As in Si(001) at −3% strain under Sb at Δμ = −0.28 eV / r2SCAN / surface energy 0.651 J/m² / clearing potential -0.983 eV / distance to a phase boundary 0.70 eV